First-principles data

Task: estimate the hybrid DFT (HSE06) result for PbHfO3 (P21/m).
Answer: shortest distance between two atoms 2.079 Å

Q: What does DFT-PBEsol give for WCo3Al2 (P4/mmm)?
A: The density of states within about 0.2 eV of the Fermi level is 0.470 states/eV per atom, the shear modulus (Hill average) is 140.5 GPa, the Young's modulus (Hill average) is 350.1 GPa, the elastic constant C11 is 417.1 GPa, the elastic constant C12 is 126.8 GPa and the elastic constant C13 is 160.7 GPa.

Q: What does MACE-MPA-0 (machine-learned potential) give for Zr3NbFe4P4 (Pm)?
A: The transverse speed of sound in a polycrystal is 3.805 km/s and the elastic Debye temperature is 528.8 K.

Q: What does DFT (r2SCAN) give for orthorhombic FeCo2B (Pna21, No. 33)?
A: The density is 8.080 g/cm³, the mean distance to the nearest neighbour is 2.045 Å, the lattice constant a is 5.260 Å, the lattice constant b is 4.361 Å, the lattice constant c is 6.612 Å and the mean distance from Fe to its 2 nearest neighbours is 2.086 Å.